Calculated properties

crystal  system  functional  remark  result
AlN (aluminum nitride)  complex formed by a Mg atom occupying an Al lattice site and a Si atom occupying an Al lattice site, charge +1, spin 1/2, about C1 symmetry, nucleus: Al with 4 N at 1.86 to 1.91 Å, 1.9 Å from the atom with the most spin  DD-PBE0 on HSE06 geometries  the sign means little, as η is near 1  ²⁷Al CQ -4.61 MHz
α-alumina  complex formed by a La atom occupying an Al lattice site and an Y atom occupying an Al lattice site, charge +1, spin 1/2, about C1 symmetry, nucleus: Al with 6 O at 1.79 to 2.01 Å, 1.97 Å from the atom with the most spin  r²SCAN on HSE06 geometries  -  ²⁷Al CQ 4.16 MHz; spin-up minus spin-down electron count in the atom's Voronoi cell -0.007 electrons